SiTe (silicon monotelluride) (Cmc2_1, No. 36) / HSE06, with r2SCAN's spin-orbit correction / calculated absorber energy bandgap (E_g) in the photodiode: 0.93 eV
Mg7Al22O40 (magnesium aluminum oxide) (Cm, No. 8) / HSE06, without spin-orbit coupling / calculated absorber energy bandgap (E_g) in the photodiode: 5.60 eV
LiTbS2 (lithium terbium sulfide) (R-3m, No. 166) / HSE06, without spin-orbit coupling (remark: 4f levels left out) / calculated absorber energy bandgap (E_g) in the photodiode: 2.80 eV
ordered Ge0.125Si0.875 (P-43m, No. 215), wavelength: 580, thickness: 600, diameter: 10, bias: 0.5, gap: HSE06, bands: semilocal, shift: 0.19 / HSE06, with r2SCAN's spin-orbit correction and a shift set by hand (remark: with an input set by hand) / calculated absorber energy bandgap (E_g) in the photodiode: 1.12 eV